riotintoite (Al(SO4)(OH)·3H2O): theory against experiment

Density. Experiment gives 2.11 g/cm³ (riotintoite, single crystal). Calculations give 2.23 g/cm³ with r2SCAN+rVV10.